formula  method  remark  result
amorphous B2O3/CaO-doped SiO2 (11.7 mol% B2O3 and 8.9 mol% CaO)  r²SCAN+rVV10  a learned potential made the glass; the cells have voids  harmonic heat capacity at 100 K 0.282 J/(g K); harmonic heat capacity at 150 K 0.430 J/(g K); harmonic heat capacity at 200 K 0.557 J/(g K); harmonic heat capacity at 250 K 0.664 J/(g K); harmonic heat capacity at 300 K 0.755 J/(g K); harmonic heat capacity at 400 K 0.897 J/(g K)
amorphous HfO2-TiO2 (38 mol% TiO2, balance HfO2)  r²SCAN+rVV10  a learned potential made the glass  harmonic heat capacity at 100 K 0.137 J/(g K); harmonic heat capacity at 150 K 0.210 J/(g K); harmonic heat capacity at 200 K 0.269 J/(g K); harmonic heat capacity at 250 K 0.313 J/(g K); harmonic heat capacity at 300 K 0.346 J/(g K); harmonic heat capacity at 400 K 0.388 J/(g K)
amorphous Si0.88H0.12 (2.281 g/cm3)  r²SCAN+rVV10  a learned potential made the glass  harmonic heat capacity at 500 K 0.880 J/(g K); harmonic heat capacity at 600 K 0.908 J/(g K)
amorphous Te85Sn8S7  r²SCAN+rVV10  a learned potential made the glass  harmonic heat capacity at 500 K 0.206 J/(g K); harmonic heat capacity at 600 K 0.206 J/(g K)